First-principles data

With HSE06, we obtain for silver substituting for niobium (Ag_Nb) in CuAu-type NbIr (1 in 16) a substitution energy E_sub of 2.0 eV.
Calculations on antimony substituting for germanium (Sb_Ge) (site 5 of 8) in ordered Sn0.1875Si0.3125Ge0.5 [R3m, #160] (1 in 24) with PET-OMat-S (machine-learned potential) yield a substitution energy E_sub of 0.5 eV.
Calculations on copper substituting for silver (Cu_Ag) in intermetallic Ba4Rh2Ag [I-42d, #122] (1 in 4) with r2SCAN+SOC yield a substitution energy E_sub of 0.6 eV.
Calculations on iron substituting for nickel (Fe_Ni) (next to 8 Cu and 4 Ni) in intermetallic RhNi5Cu6 [P2/m, #10] (1 in 10) with PBEsol yield a substitution energy E_sub of 0.1 eV.